First-principles data

When the cleavage of the Si-H bond of SiH2(CH3)-H (a cluster model of hydrogen-rich SiC or SiCO) by OH⁻ in aqueous solution (with 3 extra explicit water molecules and 1 M etchant, via an associative route other than the lowest route identified) is calculated with r2SCAN-D4/SMD//B3LYP-D4 (remark: this method missed its lab check), the Gibbs energy of activation at 25 °C taken as the largest increase from the reactants or any preceding minimum is 69.3 kJ/mol.
When the wet-etch reaction in which HF in water breaks the Si-Si bond of silicon modeled as a SiH(SiH3)2-SiH3 cluster (1 further explicit water, etchant at 1 mol/L, associative path) is calculated with PBE0-D3(BJ)/SMD//B3LYP-D4 (remark: this method missed its lab check), the Gibbs energy of activation at 25 °C taken as the largest increase from the reactants or any preceding minimum is 163.9 kJ/mol and the log10 of the Eyring rate constant per bond (s⁻¹) at 25 °C and 1 M etchant is -15.9.
We ran ωB97M-V/C-PCM//B3LYP-D4 on Ge–Ge bond breaking in Ge(GeH3)2(OH)–GeH3 by neutral HF accompanied by H3O⁺ in aqueous medium, a molecular model of germanium (with 3 extra water molecules treated explicitly, 1 mol L⁻¹ preassembled etchant, via an associative pathway) (remark: this method missed its lab check; ωB97M-V's barriers for Ge and SiGe are far above those from measured etch rates) and found that its Gibbs energy of activation at 25 °C taken as the largest increase from the reactants or any preceding minimum is 169.9 kJ/mol and its log10 of the per-bond transition state theory rate in s⁻¹ at 25 °C with 1 M preformed etchant complex is -17.0.
We ran LC-ωPBE-D3(BJ)/SMD//B3LYP-D4 on the aqueous oxidation of the Si-As bond of SiF3-AsH2 (a cluster model of arsenic-doped silicon) by H2O2 (reactants plus 3 explicit H2O, etchant conc. 1 M, multistep oxidative route) (remark: this method missed its lab check) and found that its Gibbs energy of activation at 25 °C taken as the largest increase from the reactants or any preceding minimum is 85.0 kJ/mol and its log10 of the Eyring rate constant per bond (s⁻¹) at 25 °C and 1 M etchant is -2.1.
We ran ωB97M-V/C-PCM//B3LYP-D4 on the aqueous oxidation of the Zn-S bond of Zn(OH)(H2O)2-SH (a cluster model of ZnS) by H2O2 (3 further explicit waters, etchant at 1 mol/L, an alternative to the lowest path found, multistep oxidation) (remark: this method missed its lab check; probably too high, as this functional overestimates saddles with a long O-O bond; the metal has fewer neighbors than in many solids, so may react far more easily than its film; the metal may hold too few waters; ωB97M-V's barriers on metals are below measured ones) and found that its Gibbs energy of activation at 25 °C taken as the largest increase from the reactants or any preceding minimum is 130.1 kJ/mol.
We ran r2SCAN-D4/SMD//B3LYP-D4 on the aqueous HF + HCl etch step that breaks the Si-N bond of the SiCN model cluster Si(CH3)(NH2)2-NHSiH3 (associative route in 1 M pre-associated etchant with 3 extra explicit solvent waters, an alternative to the lowest-lying route located) (remark: this method missed its lab check; ωB97M-V's Si-N barriers are far below those from measured etch rates) and found that its Gibbs energy of activation at 25 °C taken as the largest increase from the reactants or any preceding minimum is 43.0 kJ/mol.
When the Ge–Si oxidation reaction between ClO⁻ and the GeH3–SiH3 molecular cluster model of SiGe in aqueous solution (pathway other than the lowest located, oxidation via two or more elementary steps, 3 additional waters treated explicitly, 1 molar etchant) is calculated with LC-ωPBE-D3(BJ)/SMD//B3LYP-D4 (remark: this method missed its lab check; the vibrations don't confirm a saddle; only the oxidant's O transfer was searched, and its Cl transfer may be much faster; ωB97M-V's barriers for Ge and SiGe are far above those from measured etch rates), the Gibbs energy of activation at 25 °C taken as the largest increase from the reactants or any preceding minimum is 85.6 kJ/mol.
When aqueous-phase scission of the aluminum–oxygen bond in AlCl2(H2O)-OAl(OH)2(H2O) (a molecular model for Al2O3) by the HF2⁻ ion (microsolvated by 3 extra waters, 1 mol/L etchant, metal binds the entering ligand first) is calculated with LC-ωPBE-D3(BJ)/SMD//B3LYP-D4 (remark: this method missed its lab check; the metal has fewer neighbors than in many solids, so may react far more easily than its film; the metal may hold too few waters; ωB97M-V's barriers on metals are below measured ones; forms with a further bridge, which can be much lower, were left out), the Gibbs energy of activation at 25 °C taken as the largest increase from the reactants or any preceding minimum is 32.7 kJ/mol and the log10 of the Eyring rate constant per bond (s⁻¹) at 25 °C and 1 M etchant is 7.1.
We ran PBE0-D3(BJ)/SMD//B3LYP-D4 on the oxidation of the Ge–Si bond in SiGe (modeled by the cluster GeH(SiH3)(OH)-SiH3) by H2O2 combined with HF in aqueous solution (3 extra explicit water molecules, etchant 1 M with components pre-complexed, non-lowest alternative, multi-step oxidation) (remark: this method missed its lab check; ωB97M-V's barriers for Ge and SiGe are far above those from measured etch rates) and found that its Gibbs energy of activation at 25 °C taken as the largest increase from the reactants or any preceding minimum is 78.9 kJ/mol.
We ran ωB97M-V/SMD//B3LYP-D4 on Si-Si bond cleavage in Si(SiH3)(OH)2-SiH3 (a cluster model of silicon) by F⁻ in aqueous solution (1 M etchant, no further explicit water, associative path) (remark: this method missed its lab check; with so few waters the barrier may be far off) and found that its Gibbs energy of activation at 25 °C taken as the largest increase from the reactants or any preceding minimum is 14.4 kJ/mol and its log10 of the Eyring rate constant per bond (s⁻¹) at 25 °C and 1 M etchant is 10.3.
When the aqueous cleavage of the Si-O bond of Si(OH)F2-OH by F⁻ with NH4⁺ (with 3 extra water molecules treated explicitly, 1 mol L⁻¹ preassembled etchant, via an associative pathway) is calculated with PBE0-D3(BJ)/SMD//B3LYP-D4 (remark: this method missed its lab check), the Gibbs energy of activation at 25 °C taken as the largest increase from the reactants or any preceding minimum is 50.2 kJ/mol and the log10 of the per-bond transition state theory rate in s⁻¹ at 25 °C with 1 M preformed etchant complex is 4.0.
We ran LC-ωPBE-D3(BJ)/SMD//B3LYP-D4 on the aqueous reaction in which F⁻ breaks the Ge-Ge bond of the Ge model cluster Ge(GeH3)(OH)2-GeH3 (2 extra explicit H2O, [etchant] = 1 M, direct, adduct-free alternative to the lowest pathway found) (remark: this method missed its lab check; ωB97M-V's barriers for Ge and SiGe are far above those from measured etch rates) and found that its Gibbs energy of activation at 25 °C taken as the largest increase from the reactants or any preceding minimum is 119.0 kJ/mol.
When the aqueous cleavage of the Si-H bond of Si(OH)-H on an edge of a ten-atom cage cut from silicon and capped with H, as on a (100) face (a cluster model of silicon) by OH⁻ with N(CH3)4⁺ (associative route in 1 M pre-associated etchant with 3 extra explicit solvent waters, an alternative to the lowest-lying route located) is calculated with LC-ωPBE-D3(BJ)/SMD//B3LYP-D4 (remark: this method missed its lab check), the Gibbs energy of activation at 25 °C taken as the largest increase from the reactants or any preceding minimum is 53.6 kJ/mol.
We ran PBE0-D3(BJ)/SMD//B3LYP-D4 on the aqueous cleavage of the Si-N bond of Si(NH2)3-NH2 (a cluster model of silicon nitride) by HF (no further explicit waters, etchant at 1 mol/L, an alternative to the lowest path found, associative path) (remark: this method missed its lab check; ωB97M-V's Si-N barriers are far below those from measured etch rates) and found that its Gibbs energy of activation at 25 °C taken as the largest increase from the reactants or any preceding minimum is 43.6 kJ/mol.
When the aqueous cleavage of the Si-O bond of Si(OSiH3)2(OH)-OH (a cluster model of SiO2) by HO2⁻ (keeping its O-O bond) (3 further explicit waters, etchant at 1 mol/L, an alternative to the lowest path found, associative path) is calculated with r2SCAN-D4/SMD//B3LYP-D4 (remark: this method missed its lab check), the Gibbs energy of activation at 25 °C taken as the largest increase from the reactants or any preceding minimum is 69.5 kJ/mol.
When the aqueous HF + H3PO4 etch step that breaks the Si-N bond of the SiCN model cluster Si(CH3)(NH2)2-NHSiH3 (with 3 extra water molecules treated explicitly, 1 mol L⁻¹ preassembled etchant, via an associative pathway) is calculated with r2SCAN-D4/SMD//B3LYP-D4 (remark: this method missed its lab check; probably overstates the barrier, as another protonated group would leave first; another of the molecules may react from a side branch more easily; ωB97M-V's Si-N barriers are far below those from measured etch rates), the Gibbs energy of activation at 25 °C taken as the largest increase from the reactants or any preceding minimum is 40.1 kJ/mol and the log10 of the per-bond transition state theory rate in s⁻¹ at 25 °C with 1 M preformed etchant complex is 5.8.